DFT results

According to r²SCAN, the (1 1 0) surface plane of O5Sn2Zn (space group Cmcm) (terminated by 2 O, with O beneath) has a filled surface states above valence top of 0.12 eV and a tensile surface stress averaged over directions of 1.1 N/m. At the r²SCAN+U level, the (01-12) surface plane of C2MnO6Sr (space group R-3) (terminated by half a plane of O, with C, O, half a plane of O and SrMn beneath) shows a filled surface states above valence top of 0.10 eV and a tensile surface stress averaged over directions of 0.4 N/m. At the r²SCAN level, the (0 1 1) surface plane of O4SiSr2 (space group Fddd) (Sr-terminated, with O beneath) shows a filled surface states above valence top of 0.46 eV, an empty surface states below conduction bottom of 0.27 eV and a tensile surface stress averaged over directions of 0.1 N/m. According to r²SCAN, the (0 0 1) surface plane of O6Sr2TeZn (space group C2/m) (terminated by half a plane of Zn, with O beneath) has a filled surface states above valence top of 0.18 eV and a tensile surface stress averaged over directions of -1.0 N/m. At the r²SCAN level, the (10-11) surface of BaSb2O6 (space group P-31m) (ending in 2 O over Sb) shows a filled surface states above valence top of 0.71 eV and a tensile surface stress averaged over directions of 0.8 N/m. According to r²SCAN, the (1 1 0) surface plane of CaGeO5Zr (space group P-1) (terminated by 2 O, with O beneath) has a filled surface states above valence top of 0.58 eV and a tensile surface stress averaged over directions of 1.7 N/m. According to r²SCAN, the (01-12) surface of Al6Ge5 (space group R-3c) (ending in Al over Ge) has a filled surface states above valence top of 0.15 eV and a tensile surface stress averaged over directions of 0.6 N/m. According to r²SCAN, the (11-20) surface plane of O7P2Si (space group P63/m) (terminated by half a plane of O, with half a plane of O and O beneath) has a filled surface states above valence top of 1.90 eV and a tensile surface stress averaged over directions of 1.4 N/m.